Within r2SCAN, Rb7InBr4F4 (#160) is found to have a total magnetic moment per atom of 0.00 μ_B/atom.
Within r²SCAN+U, LuNiO3 (P21/c) is found to have a total magnetic moment per atom of 0.20 μ_B/atom.